| compound | symmetry | method | result |
|---|---|---|---|
| pyrope (Mg3Al2Si3O12) | - | r²SCAN | electron DOS effective mass 0.41 m0; effective conduction band density of states (300 K) 6.6e+18 per cm³; energy distance from the lowest conduction band to the next 2.12 eV; hole mass 8.2 m0; valence-band density-of-states effective mass 13 m0; effective density of states in the valence band at 300 K 1.1e+21 per cm³ |
| Rb3Pb2NpTe6 | C2/m, #12 | r²SCAN+rVV10 | formation energy per atom -0.94 eV atom⁻¹ |
| K2Ge3As3 | Pnnm, #58 | r²SCAN+rVV10 | electron band mass 1.20 m0 |
| Mn2Os(CN)6 | P-31m | r²SCAN shifted to the HSE06 gap | long-wavelength limit of the optical refractive index n∞ 2.02; high-frequency dielectric constant 4.10; real part of the complex refractive index at 589 nm 2.09; Δn (long-wavelength limit) 0.231; optical birefringence at 589 nm 0.261; Abbe's number 22 |
| CuZnAl2 | R-3m, #166 | r²SCAN | average volume per atom 14.3 Å^3/atom |
| Lu4Os7Ge6 | Im-3m, #229 | r²SCAN | Lu-site Vzz 34.1 ×10²¹ V/m²; EFG asymmetry parameter η at the Lu site 0.00; magnitude of the Lu quadrupole coupling constant 2874 MHz; frequency of the uppermost Lu NQR line 616 MHz; Ge-site Vzz -1.25 ×10²¹ V/m²; EFG asymmetry parameter η at the Ge site 0.00 |
| C11H12Cl4CuN2 | C2/c, #15 | HSE | theoretical smallest direct gap 3.16 eV |
| Mo3SCl7 | Cm, #8 | r²SCAN+U+rVV10 | electron band mass 2.60 m0 |
| Ca2Pd3As3 | Immm | r²SCAN | hyperbolic bandwidth 0.00 eV; mean interband ε″ (800–2500 nm) 24 |
| Sc2Mn2Ge2C | C2/m, #12 | r²SCAN | scandium 3d density of states at the Fermi energy per eV per scandium atom 0.44; manganese 3d density of states at the Fermi energy per eV per manganese atom 0.73; germanium 4s density of states at the Fermi energy per eV per germanium atom 0.021; germanium 4p density of states at the Fermi energy per eV per germanium atom 0.18; carbon 2p density of states at the Fermi energy per eV per carbon atom 0.059 |
| Y3Zr2TaN6 | C2/m, #12 | r²SCAN | ε2^inter(3 eV) 2.1; ε2^inter(5 eV) 3.4 |
| Fr2PdPo2 | Immm, #71 | r²SCAN shifted to the HSE06 gap+SOC | theoretical onset energy in excess of the band gap Eg 0.92 eV; lowest photon energy with direct absorption coefficient α_dir ≥ 10 μm⁻¹ 1.38 eV; α_dir(589 nm) 33 per μm; maximum theoretical PV efficiency for a 0.5-micrometer-thick absorber (direct absorption only) 2.8 % |